Computed values

## amorphous phase of In-Ga-Zn-O with 1:1:4 cation stoichiometry, Ga atom (with a share of the trapped electrons; neighbours O at 1.88, 1.90 and 1.92 Å; nearest metal In at 2.58 Å; 1.55 Å from the defect) at an O vacancy with one H 4.2 Å away (charge -1; as H on metal; the missing O was bonded to 1 In and 3 Zn; the metals nearest to the vacant site are Ga at 1.5 Å, In at 1.8 Å, Zn at 2.5 Å, Zn at 2.6 Å and Zn at 3.3 Å)
LAK ΔSCF on r²SCAN geometries results
remark: not checked against measurements; a learned potential made the glass; metals trap two of the electrons, and in HSE06 such forms are almost never as stable as charge +1; without the cell's charged background, about 0.2 eV higher per unit of positive charge
ΔEB(Ga 2p) with respect to the pristine-film Ga average: -0.32 eV